Computed values

crystal & case & functional & remark & result \\
\hline
dimer-reconstructed Si(100)-(2×1) surface with each dimer atom capped by one F & etch step (*Ge)(*Si)SiF2 + HF(g) → (*Si)SiF3 + *GeH (HF breaking the Si-Ge back bond; once the site has reacted with 1 F2; Ge in place of one of the site's Si neighbours), surface unit cell of 1.18 nm² & r2SCAN+rVV10 & this method missed its lab check on barriers & activation energy from the adsorbed state 1.32 eV; energy of the TS referenced to the separated reactants 0.95 eV; reverse reaction barrier 2.13 eV; largest cumulative energy rise between any state and a later one on the reaction pathway 1.32 eV \\
α-cristobalite SiO$_2$(101) slab terminated by 4.9 single Si–OH groups per nm² of surface & etch step (*O)3SiH + HF(g) → (*O)2SiHF + *OH (HF breaking the Si-O back bond), 1.63 nm² supercell & HSE06-D3(BJ)//r2SCAN+rVV10 with a ωB97M-V cluster correction & r2SCAN+rVV10 missed its lab check on barriers & activation energy from the adsorbed state 1.53 eV; ΔE‡ measured from the separated reactants 0.89 eV; E$_a$,rev 0.84 eV \\